At the DFT (r2SCAN) level, interstitial Mn at the perfect screw dislocation in Si in Fd-3m (Burgers vector 1/2⟨110⟩, line along ⟨110⟩, core structure: glide set, reconstructed with a double period, one defect per 15.4 Å of line) shows a distance between Mn and its closest neighboring atom at the core, charge +1 of 2.48 Å, a Löwdin Q(Mn), core site, charge state +1 of 0.97 e, a Hirshfeld-projected atomic moment of manganese at the dislocation core for defect charge +1 of 3.93 μB, a distance r from the core center, most stable site, charge state +1 of 1.0 Å and a Voronoi excess volume, before segregation, of its most favourable core site at charge +1 of 4.7 %.